First-principles data

The (110) surface of Y3PbC (space group Pm-3m, cubic) was studied in DFT (r2SCAN), where its E_vac − E_F equals 2.69 eV.